Computed values

Compound	Symmetry	Case	Method	Result
trigonal Pt₃TeSe₅	#156	+0.8% biaxial strain in the (0001) plane	r²SCAN+D3(BJ)	total energy per atom referenced to zero strain 1.521 meV atom⁻¹; direction-averaged in-plane stress σ_ip (positive for tension) 1.287 GPa
rock-salt HfC	-	+2% uniaxial strain along [001]	PET-MAD-S 1.6 (machine-learned potential)	total energy per atom referenced to zero strain 6.921 meV atom⁻¹; σ_uniaxial (tensile > 0) 8.532 GPa
hexagonal KCo₂Al₉	#191	-	DFT-LDA	DOS near E_F (about ±0.4 eV) 0.279 states/eV per atom
TmCo6Ge6	P6/mmm	-	DFT (PBE)	volume per atom 14 A^3/atom